1. (0001)-oriented Ca2CuO2Cl surface [R-3m]: r2SCAN+rVV10 IP 6.05 eV
2. delta-AuSn [P6_3/mmc]: LDA formation enthalpy -0.20 eV per atom [measured: formation enthalpy -0.158 eV/atom (hexagonal, 298 K)]
3. SrHfS3 (strontium hafnium sulfide) [Pnma]: HSE06+D3 calculated E_g^dir 1.28 eV, mass density 5.58 g/cc, ΔE vs. competing phases -51 meV/atom
4. HfSnS3 [Pnma], temperature: 300, carriers: holes, doping: 19: phonons at Γ and the response to a field (r2SCAN+rVV10) relative permittivity ε_r (static, AMSET input) 20.6, effective phonon energy for polar optical scattering 26 meV